First-principles data

formula	system	functional	mean bond length from As to the ligand's amine N [Å]	mean bond length from As to oxo [Å]	number of hydrogen bonds donated to the outer waters	number of hydrogen bonds accepted from the outer waters
aqueous [AsO3(C2H4NO2)]²⁻	tetrahedral, singlet, ligand bound by 1 amine N; ligand, in any protonation state: glycinate	B3LYP-D4/C-PCM with 12 explicit outer waters	1.977	1.676	2	10